First-principles data

Formula & Space group & Method & Remark & Result & experiment \\
\hline
HfMgNd2O6 & P21/c & DFT-HSE06 & 4f levels left out & calculated smallest valence-to-conduction band separation at the same k-point 6.25 eV & - \\
tetragonal zircon BVO & I41/amd & DFT-HSE06 & - & calculated smallest valence-to-conduction band separation at the same k-point 3.87 eV; crystallographic density Dx 6.28 g cm⁻³; decomposition energy ΔEd (compound minus competing phases) -62 meV/atom & density 6.25 g/cm³ (dreyerite, X-ray) \\
MgSr2H2S2 & I4/mmm & DFT-HSE06 & - & calculated smallest valence-to-conduction band separation at the same k-point 3.97 eV; calculated SOC-corrected band gap 3.72 eV; crystallographic density Dx 3.30 g cm⁻³; decomposition energy ΔEd (compound minus competing phases) 30 meV/atom & - \\
Ti3Ba2O8 & Pmmn & DFT-HSE06 & - & calculated smallest valence-to-conduction band separation at the same k-point 3.98 eV; calculated SOC-corrected band gap 3.86 eV & - \\